Simulation summary

[r²SCAN] orthorhombic GaAl2P2N (space group Imm2): polycrystalline P-wave velocity = 7.714 km s⁻¹, shear sound speed (polycrystalline) = 4.381 km s⁻¹, elastic Debye temperature θD = 566.7 K
[GGA-PBEsol] orthorhombic indium gallium aluminum antimonide In2GaAl2Sb5 (space group Imm2): polycrystalline P-wave velocity = 4.017 km s⁻¹, shear sound speed (polycrystalline) = 2.238 km s⁻¹, elastic Debye temperature θD = 236.0 K
[GGA-PBEsol] orthorhombic Rb3KBr4F4 (space group Amm2): polycrystalline P-wave velocity = 2.960 km s⁻¹, shear sound speed (polycrystalline) = 1.480 km s⁻¹, elastic Debye temperature θD = 167.7 K
[HSE] cubic copper germanide Cu7Ge (space group Fm-3m): polycrystalline P-wave velocity = 4.787 km s⁻¹, shear sound speed (polycrystalline) = 2.487 km s⁻¹, elastic Debye temperature θD = 358.8 K
[GGA-PBEsol] triclinic Cu2InBTeSe3 (space group P1): polycrystalline P-wave velocity = 4.312 km s⁻¹, shear sound speed (polycrystalline) = 2.224 km s⁻¹, elastic Debye temperature θD = 267.3 K
[HSE] monoclinic La6P4TeSe (space group C2/m): polycrystalline P-wave velocity = 4.876 km s⁻¹, shear sound speed (polycrystalline) = 2.830 km s⁻¹, elastic Debye temperature θD = 305.8 K
[GGA-PBEsol] rhombohedral magnesium hafnium carbide MgHf2C (space group R-3m): polycrystalline P-wave velocity = 4.113 km s⁻¹, shear sound speed (polycrystalline) = 2.125 km s⁻¹, elastic Debye temperature θD = 272.1 K
[GGA-PBEsol] Zn3CdAs4P4 (space group P1): polycrystalline P-wave velocity = 4.426 km s⁻¹, shear sound speed (polycrystalline) = 2.520 km s⁻¹, elastic Debye temperature θD = 306.1 K